First-principles data

Task: estimate the transition-state theory on r2SCAN+rVV10 (no better than guessing on published processes) result for the initial uptake of bis(ethylbenzene)molybdenum with no inhibitor on bare Mo(110) versus amorphous SiO2 with 4.1 OH per nm² (precursor at 10 Pa) (remark: this method missed its lab check on sticking probabilities; first steps on ideal surfaces, not a film's selectivity; one patch of a glass that a learned potential made; the limits are for a further step that takes 1 s or no time; the slab has a lower form; this approach missed its lab check on selectivity; uptake on Mo(110) may be too high; uptake on SiO2 is rough).
Answer: lower limit of log10 of the uptake rate on Mo(110) over that on SiO2 (150 °C) 5.9, lower limit of log10 of the uptake rate on Mo(110) over that on SiO2 (250 °C) 5.9, lower limit of log10 of the uptake rate on Mo(110) over that on SiO2 (350 °C) 5.9, upper limit of log10 of the uptake rate on Mo(110) over that on SiO2 (150 °C) 7.4, upper limit of log10 of the uptake rate on Mo(110) over that on SiO2 (250 °C) 9.7 and upper limit of log10 of the uptake rate on Mo(110) over that on SiO2 (350 °C) 11.3